Computed values

Sr₂CaSnO (P4/mmm); r²SCAN+rVV10; theoretical energy gap including spin-orbit interaction: 0.00 eV
ScRuIrGa (Pmmm); r2SCAN; theoretical energy gap including spin-orbit interaction: 0.00 eV
ordered W₀.₃₇₅Mo₀.₆₂₅ (Amm2); r2SCAN; theoretical energy gap including spin-orbit interaction: 0.00 eV
Cu₅Au₆Ga (P2/m); r2SCAN; theoretical energy gap including spin-orbit interaction: 0.00 eV